Simulation summary

unmodified molybdenum (110), ordered monolayer of the phosphonic acid C2H7O3P (R-PO(OH)2 → RPO3H* + ½ H2, R = ethyl), 4.09 molecules per nm², 2 per cell; rev-vdW-DF2 (remark: this kind of calculation missed its lab check); monolayer thickness (top atom of the uncoated surface to top atom of the molecules, excluding H) 5.0 Å
bare Cu(100), ordered monolayer of the carboxylic acid C11H5F17O2 (R-COOH → RCOO* + ½ H2, R = 1H,1H,2H,2H-perfluorodecyl), 3.16 molecules per nm², 1 per cell; rev-vdW-DF2 (remark: this kind of calculation missed its lab check); monolayer thickness (top atom of the uncoated surface to top atom of the molecules, excluding H) 14.0 Å
bare TiN(100), ordered monolayer of the alkyne C6H10 (R-C≡CH → RCC* + ½ H2, R = butyl), 3.74 molecules per nm², 1 per cell; rev-vdW-DF2 (remark: this kind of calculation missed its lab check); monolayer thickness (top atom of the uncoated surface to top atom of the molecules, excluding H) 5.0 Å
clean anatase TiO2(101) surface, ordered monolayer of the thiol C10H5F17S (R-SH → RS* + H*, R = 1H,1H,2H,2H-perfluorodecyl, H* on a surface anion), 2.07 molecules per nm², 2 per cell; rev-vdW-DF2 (remark: this kind of calculation missed its lab check; protons moved, so the layer isn't quite the equation's product); monolayer thickness (top atom of the uncoated surface to top atom of the molecules, excluding H) 9.4 Å
bare (0001) surface of α-Al2O3, ordered monolayer of the alcohol C8H18O (R-OH → RO* + H*, R = octyl, H* on a surface anion), 3.41 molecules per nm², 2 per cell; rev-vdW-DF2 (remark: this kind of calculation missed its lab check; protons moved, so the layer isn't quite the equation's product; a surface atom has sunk, which raises the work function, and another form may be as low); monolayer thickness (top atom of the uncoated surface to top atom of the molecules, excluding H) 8.1 Å
clean Cu2O(111), ordered monolayer of the phosphonic acid C6H6F9O3P (R-PO(OH)2 → RPO3H* + H*, R = 1H,1H,2H,2H-perfluorohexyl, H* on a surface anion), 3.23 molecules per nm², 1 per cell; rev-vdW-DF2 (remark: this kind of calculation missed its lab check; a non-stoichiometric surface may be more stable; includes a rearrangement of the surface); monolayer thickness (top atom of the uncoated surface to top atom of the molecules, excluding H) 9.4 Å
4H-SiC(0001), with one OH on each top Si atom, ordered monolayer of the aminosilane C22H49NSi (O-H* + R-SiMe2(NMe2) → O-SiMe2R* + HNMe2, R = octadecyl), 2.04 molecules per nm², 1 per cell; rev-vdW-DF2 (remark: this kind of calculation missed its lab check; on the hexagonally stacked one of this polytype's two terraces); monolayer thickness (top atom of the uncoated surface to top atom of the molecules, excluding H) 11.3 Å
unmodified cobalt (0001), ordered monolayer of the alcohol C4H10O (R-OH → RO* + ½ H2, R = butyl), 3.81 molecules per nm², 1 per cell; rev-vdW-DF2 (remark: this kind of calculation missed its lab check); monolayer thickness (top atom of the uncoated surface to top atom of the molecules, excluding H) 5.0 Å
unmodified tungsten (110), ordered monolayer of the phosphonic acid C11H25O3P (R-PO(OH)2 → RPO3H* + ½ H2, R = undecyl), 3.54 molecules per nm², 1 per cell; rev-vdW-DF2 (remark: this kind of calculation missed its lab check); monolayer thickness (top atom of the uncoated surface to top atom of the molecules, excluding H) 12.6 Å
clean monoclinic HfO2(-111), ordered monolayer of the sulfonic acid C18H38O3S (R-SO3H → RSO3* + H*, R = octadecyl, H* on a surface anion), 4.58 molecules per nm², 2 per cell; rev-vdW-DF2 (remark: this kind of calculation missed its lab check); monolayer thickness (top atom of the uncoated surface to top atom of the molecules, excluding H) 20.1 Å
bare Ta(110), ordered monolayer of the carboxylic acid C13H26O2 (R-COOH → RCOO* + ½ H2, R = dodecyl), 5.21 molecules per nm², 2 per cell; rev-vdW-DF2 (remark: this kind of calculation missed its lab check; a carboxylate has bent over, and binds through its carbon too); monolayer thickness (top atom of the uncoated surface to top atom of the molecules, excluding H) 16.2 Å
(101)-oriented α-cristobalite SiO2 with 4.9 × 10¹⁴ single ≡Si-OH groups per cm², ordered monolayer of the aminosilane C11H19NSi (O-H* + R-SiMe2(NMe2) → O-SiMe2R* + HNMe2, R = benzyl), 2.45 molecules per nm², 2 per cell; rev-vdW-DF2 (remark: this kind of calculation missed its lab check); monolayer thickness (top atom of the uncoated surface to top atom of the molecules, excluding H) 5.8 Å
H–Si(111) (one H on each surface Si), ordered monolayer of the alkyne C10H18 (Si-H* + R-C≡CH → Si-CH=CHR*, R = octyl), 3.91 molecules per nm², 2 per cell; rev-vdW-DF2 (remark: this kind of calculation missed its lab check); monolayer thickness (top atom of the uncoated surface to top atom of the molecules, excluding H) 9.7 Å
clean monoclinic WO3(001), ordered monolayer of the thiol C6H6S (R-SH → RS* + H*, R = phenyl, H* on a surface anion), 1.84 molecules per nm², 1 per cell; rev-vdW-DF2 (remark: this kind of calculation missed its lab check; protons moved, so the layer isn't quite the equation's product); monolayer thickness (top atom of the uncoated surface to top atom of the molecules, excluding H) 2.9 Å
unmodified ruthenium (0001), ordered monolayer of the carboxylic acid C13H23F3O2 (R-COOH → RCOO* + ½ H2, R = 12,12,12-trifluorododecyl), 3.97 molecules per nm², 1 per cell; rev-vdW-DF2 (remark: this kind of calculation missed its lab check); monolayer thickness (top atom of the uncoated surface to top atom of the molecules, excluding H) 14.9 Å